Calculated properties

We ran HSE06 hybrid DFT on Ti on Si's site next to interstitial N in 4H-SiC (P63mc) (4H polytype, charge 0, spin 1/2, on the quasi-cubic site of Si, about Cs symmetry, nucleus: C with 4 Si at 1.85 to 1.90 Å, 2.56 Å from the atom with the most spin, mean of 2 alike) and found that its principal ¹³C hyperfine value (smallest in size) is 15.8 MHz, its principal ¹³C hyperfine value (middle in size) is 16.0 MHz, its principal ¹³C hyperfine value (largest in size) is 27.1 MHz and its core-polarization part of the isotropic ¹³C hyperfine coupling is -3.35 MHz. We ran HSE06 hybrid DFT on a substitutional Li atom in cubic diamond (carbon) (charge +1, spin 1, about C3v symmetry, nucleus: C with 3 C at 1.51 Å and 1 Li at 2.24 Å, 2.78 Å from the atom with the most spin) (remark: may be spin-contaminated) and found that its principal ¹³C hyperfine value (smallest in size) is -18.8 MHz, its principal ¹³C hyperfine value (middle in size) is -18.8 MHz, its principal ¹³C hyperfine value (largest in size) is -71.5 MHz and its core-polarization part of the isotropic ¹³C hyperfine coupling is 20.5 MHz.